Simulation summary

Within HSE06 (partly with r2SCAN force constants) + T-matrix and Boltzmann transport, S_{O} in m-HfO2 (uncharged defects at 1×10^20 cm^-3, S relaxed away from the 3-coordinated O lattice site) (remark: the same calculation in r2SCAN missed its lab check; the host's anharmonic force constants fit less well than usual) is found to have a mean phonon-defect scattering rate τ⁻¹ at 1.5 THz from the force-constant perturbation VK alone of 2.2 ns⁻¹, a mean phonon-defect scattering rate τ⁻¹ at 2 THz from the force-constant perturbation VK alone of 9.3 ns⁻¹, a mean phonon-defect scattering rate τ⁻¹ at 3 THz from the force-constant perturbation VK alone of 53 ns⁻¹, a mean phonon-defect scattering rate τ⁻¹ at 4 THz from the force-constant perturbation VK alone of 65 ns⁻¹, a mean phonon-defect scattering rate τ⁻¹ at 6 THz from the force-constant perturbation VK alone of 110 ns⁻¹ and a mean phonon-defect scattering rate τ⁻¹ at 8 THz from the force-constant perturbation VK alone of 120 ns⁻¹.
the reaction Co(acac)2* → Co(acac)* + acac* on Si-terminated CoSi2(111) (acac: acetylacetonate) was studied in rev-vdW-DF2 (remark: this method missed its lab check; DFT didn't follow the whole path), where its activation energy (Ea) relative to the adsorbed reactant state equals 0.59 eV and its TS energy vs. gas-phase reactant equals -1.39 eV.
the surface reaction MoO2Br2_ads → MoOBr2_ads + O_ads on single-crystal Mo(321) was studied in rev-vdW-DF2 (remark: this method missed its lab check; it probably has a faster way to split; further bonds break past the saddle), where its activation energy (Ea) relative to the adsorbed reactant state equals 0.21 eV and its TS energy vs. gas-phase reactant equals -6.25 eV.
A freestanding 1.05 nm thick membrane with (110) surface orientation, made of cubic RuAl (space group Pm-3m, No. 221) (5-atomic-layer slab, ordered Cl adsorption on the top side at a coverage of 7.9 × 10¹⁴ atoms/cm², conduction along [001] at 300 K) was studied in PBEsol on rescaled r2SCAN geometries (remark: not checked against measurements; functionals differ widely on its moments; the adsorbed atoms are so close that they probably repel and overlap), where its ballistic conductance normalised to width equals 16.1 G₀/nm, its Sharvin conductance per unit cross section GSh/A equals 1.18 ×10¹⁵ S/m², its specific ballistic conductance (G/A) divided by its bulk value equals 0.924, its CRTA conductivity divided by the bulk value at identical τ equals 0.633 and its ballistic conductance normalized to the clean-film value in the same crystallographic direction equals 1.01.
The 13 O atoms (those within 4 Å of the defect) at an O vacancy (charge 0; the missing O was bonded to 3 In; nearest metals In at 1.7 Å, In at 1.8 Å, In at 2.1 Å, Zn at 3.1 Å and In at 3.2 Å) in am-InGaZnO4 was studied in r2SCAN (remark: not checked against measurements; a learned potential made the glass), where its average O 1s XPS binding-energy shift (initial-state approximation, referenced to the same atoms without the defect) equals 0.03 eV.
gaseous SiH(SH)⁺ (doublet, cation of: hydrido(sulfanyl)silicon) was studied in ωB97X-D3(BJ), where its zero-point energy equals 0.461 eV.
C2N2 → CN + CN (gas phase) (parent molecule: cyanogen) was studied in B2GP-PLYP-D3(BJ)//ωB97X-D3(BJ) (remark: not checked against measurements), where its bond dissociation energy at 0 K equals 6.27 eV.
The V_{O}–V_{O} complex in ZnO (total magnetization (μB): 0 for q = +2, 1 for q = +1) was studied in HISS (remark: one charge is never the lowest (negative U); from an extrapolated curve; such barriers missed their lab check, and real ones can be far lower), where its classical electron capture barrier at charge +2 from the configuration coordinate diagram equals 0.01 eV, its Marcus electron-capture barrier, q = +2 equals 0.02 eV and its ΔEb for h⁺ capture (Marcus), initial charge state +1 equals 0.59 eV.
Within PBE0-D3(BJ)/SMD//B3LYP-D4, the aqueous oxidation of the Si-H bond of SiH(SiH3)2-H (a cluster model of silicon) by H2O2 with HCl (concerted oxidation pathway, 3 extra explicit waters, 1 mol L⁻¹ pre-associated etchant) (remark: this method missed its lab check) is found to have a ΔG of the reactant complex vs. separated reactants (25 °C) of 30.8 kJ/mol, a Gibbs energy of the transition state relative to the separated reactants (Si-O forms, H-O forms, Si-H breaks, O-O breaks and H transfer, 25 °C) of 118.5 kJ/mol and a ΔGPC relative to isolated reactants (T = 25 °C) of -396.1 kJ/mol.
a cluster of 6 cobalt atoms on the (101) face of α-cristobalite SiO2 bearing 4.9 silicon-bound CH3 groups per square nanometer (most stable structure located, not reacted with the substrate) was studied in rev-vdW-DF2 (remark: the same calculation in r2SCAN+rVV10 missed its lab check; may include a change of the surface itself; rests on an intact structure that is metastable against reacting with the surface), where its energy to remove one atom from the cluster as an isolated adatom equals 3.98 eV.
one Pt atom on a perfect, vacancy-free 1H-MoS2 ML sheet (freestanding) was studied in r2SCAN+rVV10 (remark: not checked against measurements), where its permeation barrier across the sheet, referenced to the landing site equals 4.61 eV.
Si0.5Ge0.5(100)-(2×1) with H-capped dimers (one H per dimer atom) and adsorbed Si2Cl6 (molecular adsorption, coverage 0.82 nm⁻²) was studied in ωB97M-V//r2SCAN+rVV10 (remark: not checked against measurements; one random arrangement of the alloy), where its adsorbate binding energy Eb (more negative = stronger binding) equals -0.66 eV.
GaN:Gd (16.7 cat%), layered hexagonal structure with the layers fixed flat (in-plane cell vectors of the wurtzite phase's (0001) plane scaled by -2% biaxial strain, one special quasi-random Ga40Gd8N48 cell) was studied in HSE06 on r2SCAN+rVV10 geometries (remark: not checked against measurements; 4f levels left out), where its VBM relative to the wurtzite film's VBM (anion-aligned) equals 0.15 eV and its E_CBM − E_CBM(wurtzite film), aligned at the anions equals -0.39 eV.
Within detailed balance with unit sticking on r2SCAN+rVV10//rev-vdW-DF2, CH3OH on the Co/Si-terminated (100) surface of CoSi (remark: the same calculation in rev-vdW-DF2 missed its lab check on binding energies; the slab's lower magnetic state isn't used) is found to have a log10 of the desorption rate constant in s⁻¹ at 200 °C of 6.4, a log10 of the desorption rate constant in s⁻¹ at 300 °C of 8.1 and a log10 of the desorption rate constant in s⁻¹ at 400 °C of 9.2.
Within r2SCAN+SOC, tetragonal BaAg2Ge2 (space group I4/mmm, No. 139) (r2SCAN-relaxed structure) is found to have a ballistic conductance per unit area across the (001) plane of 0.577 ×10¹⁵ S/m², a ballistic conductance per unit area across the (100) plane of 0.441 ×10¹⁵ S/m², a ballistic conductance per unit area across the (110) plane of 0.432 ×10¹⁵ S/m², a ballistic conductance per unit area across the (101) plane of 0.465 ×10¹⁵ S/m² and a ballistic conductance per unit area across the (111) plane of 0.448 ×10¹⁵ S/m².
Within B2GP-PLYP-D3(BJ)//ωB97X-D3(BJ), gaseous HfF (name: hafnium monofluoride) (remark: not checked against measurements; includes a large, rough spin-orbit shift; more diffuse functions might bind the anion more; the ion is at best metastable) is found to have a vertical detachment energy of the anion of 0.10 eV.
MoF6 adsorbed on a full inhibitor layer of bis(dimethylamino)dimethylsilane (bound by SiMe2(NMe2)2 → SiC4H12N* + C2H6N*; 1.1 per nm²) on bare TiN(100) (1.78 nm² cell) was studied in transition-state theory on r2SCAN+rVV10 (remark: not checked against measurements; its electronic state is in doubt; with estimated vibrations), where its activation energy for molecular desorption from the Arrhenius equation at 400 °C equals 5.45 eV, its log10 of the frequency factor for molecular desorption in s⁻¹ at 400 °C equals 17.8, its log10(k_des/s⁻¹) for molecular desorption at 250 °C equals -34.8, its log10(k_des/s⁻¹) for molecular desorption at 400 °C equals -23.0 and its log10(k_des/s⁻¹) for molecular desorption at 550 °C equals -15.6.
An O atom (bonded to 2 Ga and 1 Zn; 1.61 Å from the defect) at interstitial H (charge -1; as a hydroxyl; nearest metals Ga at 2.4 Å, Ga at 2.4 Å, Ga at 2.5 Å, Ga at 2.5 Å and Ga at 2.6 Å) in non-crystalline Ga-Zn oxide of metal composition Ga:Zn = 2:1 was studied in r2SCAN (remark: such values missed their lab check; a learned potential made the glass; metals trap two of the electrons, and in HSE06 such forms are almost never as stable as charge +1), where its oxygen-17 quadrupolar coupling C_Q equals 4.17 MHz and its asymmetry ηQ of the quadrupole coupling tensor equals 0.46.
Within B2GP-PLYP-D3(BJ)//ωB97X-D3(BJ), the gas-phase dissociative ionization e⁻ + GaCl(NEtMe) → Ga(NEtMe) + Cl⁺ + 2 e⁻ (remark: not checked against measurements) is found to have a 0 K thermochemical threshold energy of 15.35 eV.
Within r2SCAN, the Cl_O defect in amorphous Ga2O3 (O site originally coordinated by three Ga at 1.86, 1.86 and 1.91 Å, Fermi level at the CBM, relative to ½Cl2 and ½O2) (remark: a learned potential made the glass; not checked against measurements; one site in one model) is found to have a defect formation energy E^f[X^q] for q = +1 of 3.37 eV.
Within HISS, interstitial H in amorphous Ga-Zn oxide (Ga:Zn = 1:5) (remark: a learned potential made the glass; the activation energy is too high, to judge by measurements) is found to have a standard deviation over samples of the barrier to long-range migration out of the deepest site, charge state +1 of 0.19 eV.
Within binary-encounter-Bethe (BEB) theory on Hartree-Fock orbitals with an ωB97M-V threshold, gaseous Mo(NtBu)Me (name: (tert-butylimido)(methyl)molybdenum) (remark: not checked against measurements; Hartree-Fock's electronic state may differ from DFT's) is found to have a total electron-impact ionization cross section at 50 eV of 19.5 Å², a total electron-impact ionization cross section at 70 eV of 20.6 Å², a total electron-impact ionization cross section at 100 eV of 20.0 Å², a total electron-impact ionization cross section at 200 eV of 15.9 Å², a total electron-impact ionization cross section at 500 eV of 9.35 Å² and a total electron-impact ionization cross section at 1000 eV of 5.67 Å².
Within rev-vdW-DF2, an adlayer of atomic Si on Si-terminated IrSi(011) (axes b < a < c) (1.57 nm² cell) is found to have a Φ at 0.6 adsorbates per nm² of 4.90 eV, an average net Bader charge on each adsorbate at 0.6 nm^-2 of 0.54 e, a Φ at 2.5 adsorbates per nm² of 4.75 eV, an average net Bader charge on each adsorbate at 2.5 nm^-2 of 0.51 e, a Φ at 7.6 adsorbates per nm² of 4.72 eV and an average net Bader charge on each adsorbate at 7.6 nm^-2 of 0.35 e.
the dissociative (e,2e) ionization of gas-phase SiF(NH3) to NH3⁺ and neutral SiF was studied in PBE0-D3(BJ)//ωB97X-D3(BJ) (remark: not checked against measurements), where its 0 K thermochemical threshold energy equals 10.89 eV.